Simulation summary

β-gallium oxide (C2/m), complex of Fe incorporated on the Ga sublattice and Ge incorporated on the Ga sublattice, charge 0, spin 2, on the Ga site with 4 O at a mean 1.84 Å and the Ga site with 6 O at a mean 2.00 Å, about C1 symmetry / r2SCAN on HSE06 geometries / net spin on all the Fe atoms 3.67 electrons / net spin on all the Ga atoms 0.01 electrons / net spin on all the Ge atoms 0.00 electrons / net spin on all the O atoms 0.32 electrons
wurtzite gallium nitride, complex of Fe incorporated on the Ga sublattice and Zn incorporated on the Ga sublattice, spin-2 center in the 0 charge state, symmetry close to C1 / PBEsol on HSE06 geometries / net spin on all the Fe atoms 3.26 electrons / net spin on all the Ga atoms 0.16 electrons / net spin on all the N atoms 0.57 electrons / net spin on all the Zn atoms 0.00 electrons